Task: estimate the r²SCAN result for La migration by the vacancy mechanism in ZrO2 (P21/c) (monoclinic, on Zr's site, paired with a vacancy of Zr, charge -5).
Answer: E$_{mig}$ along [0 0 1] 2.77 eV, max. E$_{TS}$ over solute jumps 2.70 eV, upper bound to the energy barrier for 2D migration in the (1 0 0) plane 3.43 eV and E$_m$ (3D, upper bound) 4.28 eV

Task: estimate the r²SCAN result for a randomly mixed alloy of Y$_{0.667}$In$_{5.333}$WO$_{12}$ (R-3).
Answer: cell volume per atom 12 Å^3/atom

Task: estimate the r²SCAN result for double perovskite strontium yttrium tantalate.
Answer: formation energy -3.5 eV atom⁻¹

Q: What does r²SCAN give for a dilute Rh solute in Zr3Zn3N (Fd-3m) (remark: it replaces Zn; with a chemical potential of -0.44 eV for the replaced atom)?
A: The solution enthalpy referenced to the pure solute element is -1.30 eV.

Task: estimate the r²SCAN with HSE06 band edges result for a vacant Rh site in RhYLa$_2$O$_6$ (P2$_1$/c) (remark: further charges may be stable).
Answer: number of singly occupied orbitals in the -2 charge state 1 and number of singly occupied orbitals in the -3 charge state 0.00

Task: estimate the r²SCAN with HSE06 band edges result for antisite Sr on the Ba sublattice in Sr$_4$Ba$_3$O$_7$ (Immm) (Wyckoff position 2a at (0, 0, 0), chemical potentials most favourable to the defect) (remark: Its formation energy is below zero at every Fermi level, so either the crystal takes up this defect in bulk, or a competing phase that would limit it isn't listed).
Answer: formation energy E$_f$ of the defect with charge 0 for a Fermi level at the top of the valence band -0.35 eV

Q: What does r²SCAN give for a randomly mixed alloy of Lu$_{0.1}$Bi$_{0.9}$VO$_4$ (I4$_1$/a)?
A: The cell volume per atom is 13 Å^3/atom.

Q: What does r²SCAN give for a random alloy of Cu0.254Rh0.746 (Fm-3m)?
A: The cell volume per atom is 13 Å^3/atom.

Q: What does r²SCAN give for the Mo$_5$As$_4$(100) surface (I4/m) (As termination above Mo)?
A: The azimuthally averaged tensile surface stress is 0.2 N/m.

Q: What does HSE give for Si-site Hf adjacent to Si-site Hf in β-trisilicon tetranitride (remark: some electrons of Hf_Si–Hf_Si(-3) may be the host's own; some electrons of Hf_Si(-2) may be the host's own)?
A: The pair binding energy (isolated defects minus complex) for Fermi level at the conduction band minimum is -0.76 eV.

Task: estimate the HSE result for the In$_2$BaP$_2$(100) surface (P2$_1$/m) (In termination above P, from the bulk band edges).
Answer: conduction band minimum below the vacuum level 3.7 eV

Q: What does r²SCAN give for the (10-1) surface of CaCuCrS3 (P21/m) (ending in Ca over S)?
A: The unoccupied surface-state position below the conduction band edge is 0.13 eV and the azimuthally averaged tensile surface stress is -0.3 N/m.